Within SevenNet-l3i5+D3(BJ) (machine-learned potential), BeZnBr4 in I222 is found to have a shear modulus (VRH average) of 5.50 GPa, a modulus of elasticity (Hill average) of 14.33 GPa, a highest Gamma-point phonon wavenumber of the calculated cell of 490.4 cm⁻¹ and a ν_VRH of 0.303.
Sn5GeSi4C2 in Cm (+1% biaxial strain parallel to (001)) was studied in r²SCAN, where its lowest ω_opt(Γ) (< 0 if imaginary) equals 64.98 cm⁻¹.
CdAl4P4Te in R3m (+1% uniaxial deformation along [11-20]) was studied in r²SCAN, where its lattice parameter a equals 3.963 angstrom, its cell parameter along the c axis equals 50.18 angstrom, its ρ equals 3.422 g cm⁻³, its avg. NN distance r_NN equals 2.421 angstrom, its min. P–1NN distance equals 2.385 angstrom and its first-shell P bond distance (max.) equals 2.486 angstrom.
B8 aluminium arsenide (+1% uniaxial deformation along [0001]) was studied in LDA, where its lowest ω_opt(Γ) (< 0 if imaginary) equals 156.5 cm⁻¹.
Within N12, CaAlSi in P4/nmm is found to have a lowest ω_opt(Γ) (< 0 if imaginary) of 153.3 cm⁻¹.
Within PET-MAD-S 1.6 (machine-learned potential), Mg2AgZnHg2 in C2/m is found to have a shear modulus (VRH average) of 16.44 GPa, a modulus of elasticity (Hill average) of 45.51 GPa, a highest Gamma-point phonon wavenumber of the calculated cell of 231.2 cm⁻¹, a ν_VRH of 0.384, an isotropic aggregate V_P of 3.168 km/s and a polycrystalline shear wave velocity of 1.373 km/s.
Y3Sc2InN6 in C2/m (+3.6% uniaxial deformation along [010]) was studied in AM05, where its average volume per atom equals 13.3 Å³/atom.
LuAlNb2O8 in Cm was studied in MACE-MPA-0 (machine-learned potential), where its average volume per atom equals 13.8 Å³/atom.
Within BEEF-vdW, RbY2TlS4 in P-6m2 (remark: without LO-TO splitting) is found to have a highest Γ-point phonon frequency of 300 cm⁻¹.
Within PBEsol, Nb2Co3Al in Cmmm is found to have a formation energy of -0.24 eV atom⁻¹.
Within PBEsol+D3(BJ), CuPS in Pnma is found to have a calculated bandgap of 0.00 eV.
Within r²SCAN, Al2PAsO8 in Cmmm (sheared by +2.4% between the [001] and [100] axes) is found to have a lowest ω_opt(Γ) (< 0 if imaginary) of 191.3 cm⁻¹.
Within PBEsol, GaAlNAs in Pmn21 is found to have a K_0 of 108 GPa.
MgTiN2 in I41/amd (on the lattice of MgTaN2) was studied in r²SCAN, where its lowest ω_opt(Γ) (< 0 if imaginary) equals -224.0 cm⁻¹.
Within PET-OMAD-S (machine-learned potential), MgZn2SeTe2 in P3m1 (+2.4% uniaxial deformation along [0001]) is found to have an average volume per atom of 27.9 Å³/atom.
Within LDA, B20 PtAl is found to have an average volume per atom of 14.2 Å³/atom.
TiPt2 in I4/mmm (same cell size and shape as HfPt2) was studied in HSE06, where its calculated bandgap equals 0.00 eV.
KCu2As2 in I4/mmm was studied in LDA, where its D(E) averaged from about 0.2 eV below to about 0.2 eV above E_F equals 0.300 states/eV per atom.
Within HSE06, Ag2In2Se3S in Pm is found to have a formation energy of -0.48 eV atom⁻¹.
Within EAM (force field), WAu4 in R-3m is found to have a lowest ω_opt(Γ) (< 0 if imaginary) of 27.20 cm⁻¹.
Within MS-PBEl, InAlPAs in R3m is found to have a calculated bandgap of 1.50 eV.
Within GFN1-xTB (tight binding), Al8P3As4Sb in Pm is found to have an average volume per atom of 21.9 Å³/atom.
Within r²SCAN, SrTa2SO5 in Cm (remark: doubtful) is found to have a hole conductivity effective mass (directional harmonic mean) of 5.333 m₀.
Within PBEsol, ScBiS in P4/nmm is found to have a formation energy of -0.96 eV atom⁻¹.